Simulation summary

crystal  space group  case  functional  remark  result
VN  P-6m2  Nb migration by the vacancy mechanism, on V's site, paired with a vacancy of V  r2SCAN meta-GGA  this method missed its lab check  activation energy for diffusion with a frozen-in vacancy concentration 2.26 eV
low quartz SiO2(10-10) with 7.6 vicinal silanols per square nanometre  -  etch step (*O)Si(OH)3 + H2O(g) → *OH + Si(OH)4(g) (H2O breaking the last Si-O back bond, with a neighbouring group of the surface as the proton's relay; once the site has reacted with 2 H2O), 1.31 nm² slab model  r2SCAN+rVV10  -  ZPE(TS) − ZPE(adsorbed reactant) -0.07 eV; zero-point vibrational energy (ZPVE) contribution to the transition state energy relative to isolated reactants 0.06 eV; ZPE correction to E_ads (before reaction) 0.12 eV; zero-point contribution to ΔE_rxn from separated reactants to separated products 0.01 eV
amorphous indium gallium zinc oxide with an atomic ratio of In:Ga:Zn = 5:1:3  -  O atom (bonded to 4 In; 3.62 Å from the defect) at interstitial H (charge +1; as a hydroxyl; nearest metals Zn at 2.6 Å, In at 2.6 Å, In at 2.7 Å, In at 2.7 Å and In at 2.8 Å)  HSE06 on r2SCAN geometries  such values missed their lab check; a learned potential made the glass  C_Q (e²qQ/h) of ¹⁷O 3.81 MHz
a single Cu adatom on Ta(110) with Mn in a quarter of its top layer  -  -  GGA-PBEsol  the clean slab's structure differs between functionals; the added element's arrangement is assumed  distance to the closest Mn atom at the energetically most favorable site 2.36 Å; height above the topmost atom of the clean surface at the most stable adsorption site 1.66 Å; Bader partial charge at the energetically preferred site -0.38 e; absolute Hirshfeld spin moment of the adatom at its most stable site 0.00 μB
oxygen vacancy near the HfO2/Si(001) interface  -  6.5 Å deep in a-HfO2 from interface 1 (top (001) surface of Si)  TASK  one site in one model; shallow levels aren't counted; a lower structure may be missing  thermodynamically stable charge state with the Fermi level at the Si valence band maximum 2 e; q at EF = E_CBM of Si 1 e
Si dangling bond (backed by two Si and one O) with added F near the interface of Al-doped HfO2/SiO2 on Si(001)  -  0.5 Å into the silicon from its lower (001) interface with SiO2 (interface 4)  HSE06 hybrid DFT  one site in one model; the site was built around H, so may be tight; a lower structure may be missing; not checked against measurements  passivation reaction energy referenced to molecular F2 (EF at Si mid-gap, negative = exothermic) -5.45 eV; reaction energy for passivation by HF with release of 1/2 H2 (EF at Si mid-gap, negative = exothermic) -2.54 eV
amorphous InGaZnO4 surface model (OH coverage = 6.9 nm⁻²)  -  band of the rock of CH3 bonded to C (mixed with the twist of CH2 bonded to C and Zn; the higher in wavenumber of 2 such; one mode per cell) at the reacting site after the step O-H* + ZnEt2 → O-ZnEt* + C2H6, A_cell = 1.2 nm²  GGA-PBEsol  such values missed their lab check in r2SCAN+rVV10; one small patch, and a learned potential made the glass; the product may have lower forms  harmonic normal-mode frequency 1201 cm^-1
HCHO* → CH2* + O* on Rh(111) already carrying 3.0 × 10¹⁴ CH2CHCH2/cm²  -  lateral cell area: 1.01 nm²  r2SCAN+rVV10//rev-vdW-DF2  the same calculation in rev-vdW-DF2 missed its lab check on clean surfaces' barriers; any barrier to entering the layer is left out; the slab's lower magnetic state isn't used  transition-state energy relative to the gas-phase reactant -0.24 eV